Calculated properties

Sn3GeSi8 (Cm) by PET-OMAD-S (machine-learned potential) -> average volume per atom 23.4 Å3/atom
lutetium vanadium sulfide LuVS$_4$ (I4$_1$/amd, No. 141), -2% [110] uniaxial strain by DFT-PBEsol -> average volume per atom 22.3 Å3/atom
NbP (I41md) by DFT-PBE -> average volume per atom 16.0 Å3/atom
strontium iron zirconium oxide SrFe$_2$ZrO$_6$ (P4/mmm, No. 123) by DFT (LDA) -> average volume per atom 9.9 Å3/atom